Computed values

## initially clean Si(100)-p(2×2) buckled-dimer surface with Cl at a coverage of 10.2 × 10¹⁴ cm⁻², one impact of a neutral 5 eV H atom, at normal incidence onto a 0 K slab, aimed 0.1 Å from the highest Si, flight line 1.85 Å from Cl (1.0 Å above the top) and 0.10 Å from Si (at the top), depth below the top host atom, heights above it negative
r²SCAN molecular dynamics results
remark: one trajectory, not a mean
kinetic energy of the impinging particle at a simulation time of 13.1 fs: 3.97 eV
kinetic energy of the impinging particle at a simulation time of 15.3 fs: 4.39 eV
kinetic energy of the impinging particle at a simulation time of 17.5 fs: 4.50 eV

## bare Mo(110) surface, one impact of a neutral 25 eV Cl atom, normally incident on a substrate at 0 K, aimed 0.1 Å off the outermost molybdenum atom, along a line 0.10 Å from top-layer molybdenum and 1.47 Å from molybdenum 2.1 Å beneath the top, depths from the outermost substrate atom, negative on the vacuum side
r²SCAN molecular dynamics results
remark: one trajectory, not a mean
kinetic energy of the impinging particle at a simulation time of 38.1 fs: 7.95 eV